Calculated properties

Calculations on a GaN(101̄0) slab with 3.0 HBr per nm² adsorbed on its originally bare surface (0.99 nm² surface cell) with r2SCAN+rVV10 yield a mean Bader charge before the modification (surface Ga bonded to 1 Br of the added atoms) of 1.55 e, a mean Bader charge after the modification (surface Ga bonded to 1 Br of the added atoms) of 1.62 e, a mean length of the intact back bonds to N before the modification (surface Ga bonded to 1 Br of the added atoms) of 1.867 Å and a mean length of the intact back bonds to N after the modification (surface Ga bonded to 1 Br of the added atoms) of 1.941 Å.

Calculations on a defect pair of interstitial nitrogen and a scandium-on-aluminum substitution in aluminum nitride (charge +2, spin 1/2, about Cs symmetry, nucleus: Al with 4 N at 1.86 to 1.92 Å, 3.37 Å from the atom with the most spin, mean of 2 alike) with DD-PBE0 on HSE06 geometries (remark: the isotropic part lacks core polarization) yield an isotropic ²⁷Al hyperfine coupling a of 2.35 MHz and an axial ²⁷Al hyperfine coupling b (A∥ = a + 2b) of 0.37 MHz.